compound & system & functional & remark & E$_{seg}$ vs. substitutional solute in bulk Mo (E$_{seg}$ < 0: segregation favored) [eV] \\
\hline
Al at the Σ13 (431) symmetric tilt grain boundary about [-111] in bcc Mo & substituting on the most compressed Mo site, one solute atom per 1.01 nm² & r²SCAN & this method missed its lab check & -0.15 \\